DFT results

wurtzite gallium(III) arsenide (P6$_{3}$mc) / r²SCAN / lowest zone-centre optic mode frequency (negative when imaginary): 57.04 cm^-1
Cd$_{3}$BeO$_{4}$ (P3m1) / MACE-MPA-0+D3(BJ) (machine-learned potential) / lowest zone-centre optic mode frequency (negative when imaginary): -226.9 cm^-1
MgH$_{2}$TeO$_{5}$ (C2/c) / SevenNet-l3i5 (machine-learned potential) / lowest zone-centre optic mode frequency (negative when imaginary): 54.52 cm^-1
lanthanum niobate (P$\bar{4}$m2) / PBE / lowest zone-centre optic mode frequency (negative when imaginary): -236.2 cm^-1
AlBiPAs (Pmm2) / PBEsol / lowest zone-centre optic mode frequency (negative when imaginary): 56.30 cm^-1
AlYN$_{2}$ (P$\bar{6}$m2) / SevenNet-l3i5+D3(BJ) (machine-learned potential) / lowest zone-centre optic mode frequency (negative when imaginary): -382.9 cm^-1
aluminium oxide (Pnnm) / PBE / lowest zone-centre optic mode frequency (negative when imaginary): 56.55 cm^-1 / mean electronic dielectric constant ε$_{∞}$: 2.536 / n$_{∞}$ (orientational average): 1.593 [expt.: Al2O3 (corundum, R-3c): refractive index = 1.768 (at 589.3 nm, birefringent); Al2O3 (phase not stated): electronic permittivity = 3.1]
AlGaMn$_{2}$Ge$_{2}$ (P4mm) / MACE-MPA-0 (machine-learned potential) / lowest zone-centre optic mode frequency (negative when imaginary): 106.7 cm^-1
ZrHfCa$_{2}$O$_{6}$ (P4/mmm) / MACE-MPA-0 (machine-learned potential) / lowest zone-centre optic mode frequency (negative when imaginary): -221.7 cm^-1
4H-copper (P6$_{3}$/mmc), +0.5% uniaxial strain along [11-20] / PET-OMat-S (machine-learned potential) / lowest zone-centre optic mode frequency (negative when imaginary): 74.83 cm^-1
ordered Mg$_{0.5}$Cd$_{0.5}$I$_{2}$, free-standing 2D crystal / r²SCAN / lowest zone-centre optic mode frequency (negative when imaginary): 50.37 cm^-1
HfWTe$_{4}$, free-standing 2D crystal, +1% biaxial strain in its plane / PBE / lowest zone-centre optic mode frequency (negative when imaginary): 54.05 cm^-1
Sr2TiN2Cl2 (I4/mmm) / SevenNet-0 (machine-learned potential) / lowest zone-centre optic mode frequency (negative when imaginary): -384.6 cm^-1
carbon, free-standing 2D crystal / non-SCC DFTB+LJ (tight binding) / lowest zone-centre optic mode frequency (negative when imaginary): 836.1 cm^-1
zirconium oxide (P4$_{2}$/nmc), -1.5% uniaxial strain along [001] / PET-OMat-S (machine-learned potential) / lowest zone-centre optic mode frequency (negative when imaginary): 99.53 cm^-1
Cu$_{3}$Co$_{3}$Fe$_{2}$ (P$\bar{4}$m2) / EAM (force field) / lowest zone-centre optic mode frequency (negative when imaginary): 133.8 cm^-1